Computed values

α-cristobalite SiO2(101) surface with 4.9 single silanol groups per nm², band of the Ru-O stretch of O bonded to C and Ru (mixed with the skeletal bend at Ru bonded to four O; one mode per cell) at the reacting site after the step O-Ru(C5H5)* + HCOOH → O-Ru(O2CH)* + CpH (earlier: RuCp2 binds at O-H and loses Cp as CpH), in-plane cell area of 1.6 nm² / rev-vdW-DF2 (remark: not checked against measurements; the product may have lower forms; less sure, as it couples to atoms that were held) / IR band intensity per simulation cell (electric field along the surface normal) 15 km/mol